harmonic transition-state theory on optB88-vdW//rev-vdW-DF2 gives the elementary step CH₃C(O)O* + O* → CH₂C(O)O* + OH* on Ir(100) (remark: the same calculation in rev-vdW-DF2 missed its lab check on barriers; the barrier may be too low, as DFT didn't follow the whole path) a log10 of the reverse reaction rate per site in s⁻¹ at unit coverages and 300 °C of 3.2.
r²SCAN + Kubo-Greenwood on PBEsol geometries gives Mo randomly substituted for W in tungsten carbide (WC) (P-6m2, #187) (W-site fraction 24%, overall site fraction 11.8/100, no phonons, direction-averaged) (remark: the extrapolation to zero broadening is over 20% unsure; unreliable and perhaps mostly an artifact, as the method gives even the perfect crystal a sizable resistivity; spin-orbit coupling, which is left out, could raise it; functionals differ widely on it) a residual (zero-temperature) resistivity of 4.1 μΩ·cm and a concentration-normalised residual resistivity of the defects of 0.35 μΩ cm per % of sites.
r2SCAN meta-GGA predicts that an O atom (bonded to 2 In and 2 Zn; 2.88 Å from the defect) at an O vacancy holding two H (charge 0; as two H on metals; the missing O was bonded to 3 In and 1 Zn; nearest metals In at 2.1 Å, In at 2.1 Å, Zn at 2.3 Å, In at 2.5 Å and Zn at 2.9 Å) in amorphous In-Ga-Zn oxide (In:Ga:Zn = 3:1:1) (remark: not checked against measurements; a learned potential made the glass; with the core hole its sign may differ) has an initial-state O 1s core-level shift (CLS) from the mean O binding energy in the defect-free film of -0.12 eV and an initial-state O 1s core-level shift (CLS) from the same atom's binding energy in the pristine structure of -0.04 eV.
harmonic transition-state theory on RPBE//rev-vdW-DF2 gives the reaction cyclo[C(CH3)CH2CH2CH2CH2]* → cyclo[C(CH3)CH2CH2CH2CH]* + H* on Rh(100) a log₁₀ of the forward rate constant kf (s⁻¹) at 200 °C of 12.6, a log₁₀ of the forward rate constant kf (s⁻¹) at 300 °C of 12.7, a log₁₀ of the forward rate constant kf (s⁻¹) at 400 °C of 12.7 and a log10 of the reverse reaction rate per site in s⁻¹ at unit coverages and 300 °C of 8.2.
HSE06-D3(BJ)//r²SCAN+rVV10 with a ωB97M-V cluster correction gives the etch step (*O)SiF3 + H(g) → *O• + SiHF3(g) (H• breaking the last Si-O back bond, from the Si side; once the site has reacted with 1 HF) on α-quartz SiO₂(0001) with a surface F density of 9.7 nm⁻² (lateral cell size: 1.44 nm²) (remark: not checked against measurements) an adsorption energy E_ads before reaction (negative = exothermic) of 0.03 eV, an E(separated products) − E(separated reactants) of 2.13 eV, a reaction energy from separated reactants to adsorbed products of 1.71 eV and an E_des of the gaseous product of 0.42 eV.
r2SCAN meta-GGA gives a Zn atom (bonded to 4 O; to 5 O without the defect; 2.00 Å from the defect) at an O vacancy holding one H (charge -1; as H on metal; the missing O was bonded to 1 In and 3 Zn; nearest metals In at 1.6 Å, Zn at 2.0 Å, Zn at 2.0 Å, Zn at 2.2 Å and Zn at 3.1 Å) in a-InGaZnO (In:Ga:Zn = 2:1:3) (remark: not checked against measurements; a learned potential made the glass; it may ionize in a larger cell; metals trap two of the electrons, and in HSE06 such forms are almost never as stable as charge +1; without the cell's charged background, about 0.2 eV higher per unit of positive charge; with the core hole its sign may differ) an initial-state Zn 1s core-level shift (CLS) from the mean Zn binding energy in the defect-free film of 0.57 eV and an initial-state Zn 1s core-level shift (CLS) from the same atom's binding energy in the pristine structure of 0.61 eV.
HSE06 hybrid DFT gives Lu on Hf's site next to Nb on Hf's site in monoclinic HfO2 (P21/c) (in its lowest form at each charge) (remark: the supercell may bias an open shell's anisotropy; its two charges lie on unlike sites or axes; not checked against measurements) a (0/-1) charge transition level above the VBM at -1.5% hydrostatic volume change of 4.072 eV, a (0/-1) charge transition level above the VBM at +1.5% hydrostatic volume change of 3.978 eV, a defect level E(0/-1) − Ev, (001) biaxial strain of -2% of 4.198 eV, a defect level E(0/-1) − Ev, (001) biaxial strain of +2% of 3.884 eV, a (0/-1) charge transition level above the VBM at -1% strain under uniaxial stress along [100] of 4.071 eV and a (0/-1) charge transition level above the VBM at +1% strain under uniaxial stress along [100] of 3.959 eV.
RPBE on r²SCAN geometries predicts that lanthanum at the molybdenum position in molybdenum silicide (Mo₃Si) (Pm-3n, #223) (chemical potentials bounded by the elemental phases or spontaneous vacancy formation, competing compounds not considered) (remark: not checked against measurements) has a solution energy of La under Mo-rich conditions, relative to bulk La of 3.65 eV and a solution energy of La under Si-rich conditions, relative to bulk La of 3.24 eV.
r2SCAN meta-GGA gives an extra H atom in amorphous Ru70Ta30 (in one cell, at the most stable site, with nearby atoms Ru 1.87, Ru 2.07, Ru 2.08, Ru 2.09, Ta 2.23, Ta 2.68 Å away) (remark: a learned potential made the glass) a hydrogen vibrational wavenumber in the fixed host (lowest of three modes) of 392 cm-1, a ν2 of H (fixed host, ν1 ≤ ν2 ≤ ν3) of 664 cm-1 and a highest of the three H vibrational frequencies with host atoms fixed of 815 cm-1.
binary-encounter-Bethe (BEB) theory on G0W0 levels//ωB97X-D3(BJ) predicts that gaseous RuO2F2 (name: difluorodioxoruthenium) (remark: not checked against measurements) has an electron-impact ionisation rate coefficient for Maxwellian electrons at kT = 2 eV of 5.6e-17 m³/s, an electron-impact ionisation rate coefficient for Maxwellian electrons at kT = 3 eV of 7.1e-16 m³/s, an electron-impact ionisation rate coefficient for Maxwellian electrons at kT = 5 eV of 6.7e-15 m³/s and an electron-impact ionisation rate coefficient for Maxwellian electrons at kT = 10 eV of 4.6e-14 m³/s.
RPBE//rev-vdW-DF2 predicts that the reaction Ru(chd)(CO)3* → Ru(cyclo[CH2CHCHCHCHCH])(CO)3* + H* on Al-terminated RuAl(100) precovered with 1.9 CH3CH(CH2)CH3 per nm² (1.61 nm² cell, chd: 1,3-cyclohexadiene) (remark: any barrier to entering the layer is left out) has an apparent activation energy relative to the gas-phase reactant of 1.80 eV.
RPBE//rev-vdW-DF2 gives the reaction Hf(Cp)* + H* → Hf* + CpH* on Hf/N-terminated HfN(100) (remark: this method puts whole depositions too far uphill) a reaction energy at infinite separation of the adsorbed species of 2.34 eV.